Calculated properties

## Na2SrThTe4 in P2/m, Sb substituting for Te (next to 3 Na, 1 Sr and 2 Th), 1 in 16
LC-ωPBE results
calculated gap between filled and empty levels: 5.384 eV
net spin moment of the cell: 1 μB
largest spin moment on one atom: 0.532 μB